Computed values

1. CuAu-I AlInAs2, Al(i) center: r2SCAN+rVV10 with HSE06 band edges (remark: further charges may be stable) unpaired-electron count n_unp at a net charge of +3 0.00, unpaired-electron count n_unp at a net charge of +2 1, unpaired-electron count n_unp at a net charge of +1 0.00
2. AZTS [No. 121], Sn(Zn) center: r2SCAN with HSE06 band edges unpaired-electron count n_unp at a net charge of +2 0.00, unpaired-electron count n_unp at a net charge of +1 1, unpaired-electron count n_unp at a net charge of 0 0.00
3. CdCu2SiS4 [No. 31], In(Cd) center: r2SCAN with HSE06 band edges unpaired-electron count n_unp at a net charge of +1 0.00, unpaired-electron count n_unp at a net charge of 0 1, unpaired-electron count n_unp at a net charge of -1 0.00
4. Y2MoO12Se3 [No. 2], Mg(Y) center, 2i position, fractional coordinates 0.27, 0.36, 0.49: r2SCAN with HSE06 band edges unpaired-electron count n_unp at a net charge of +2 1, unpaired-electron count n_unp at a net charge of +1 0.00, unpaired-electron count n_unp at a net charge of 0 1, unpaired-electron count n_unp at a net charge of -1 0.00
5. Mo3InLiO8 [No. 156], vanadium substitutional on Li: r2SCAN with HSE06 band edges (remark: further charges may be stable) unpaired-electron count n_unp at a net charge of +3 1, unpaired-electron count n_unp at a net charge of +2 2, unpaired-electron count n_unp at a net charge of +1 3
6. GaAgSiSe4 [No. 82], V(Se) center: r2SCAN+rVV10 with HSE06 band edges unpaired-electron count n_unp at a net charge of +2 0.00, unpaired-electron count n_unp at a net charge of 0 0.00, unpaired-electron count n_unp at a net charge of -1 1, unpaired-electron count n_unp at a net charge of -2 0.00
7. Ga2BaSi2O8 [No. 15], N(O) center, at (0.14, 0.12, 0.73), Wyckoff 8f: r2SCAN with HSE06 band edges unpaired-electron count n_unp at a net charge of +1 2, unpaired-electron count n_unp at a net charge of 0 1, unpaired-electron count n_unp at a net charge of -1 0.00
8. YLa3O6 [No. 148], Mg(Y) center, crystallographic site 3a located at 0, 0, 0: r2SCAN with HSE06 band edges unpaired-electron count n_unp at a net charge of +1 0.00, unpaired-electron count n_unp at a net charge of 0 1, unpaired-electron count n_unp at a net charge of -1 0.00
9. magnesium difluoride [No. 60], Cl(F) center: r2SCAN with HSE06 band edges unpaired-electron count n_unp at a net charge of +2 0.00, unpaired-electron count n_unp at a net charge of +1 1, unpaired-electron count n_unp at a net charge of 0 0.00
10. IGZO [No. 160], Ag(Zn) center: r2SCAN with HSE06 band edges unpaired-electron count n_unp at a net charge of +1 0.00, unpaired-electron count n_unp at a net charge of 0 1, unpaired-electron count n_unp at a net charge of -1 0.00
11. Cr2GaRbO8 [No. 12], Si(Ga) center: r2SCAN with HSE06 band edges (remark: further charges may be stable) unpaired-electron count n_unp at a net charge of +1 0.00, unpaired-electron count n_unp at a net charge of 0 1
12. lithium azide [No. 12], V(N) center, Wyck. 2d, x/a = 0, y/b = 0.5, z/c = 0.5: r2SCAN with HSE06 band edges unpaired-electron count n_unp at a net charge of +1 0.00, unpaired-electron count n_unp at a net charge of 0 1, unpaired-electron count n_unp at a net charge of -1 2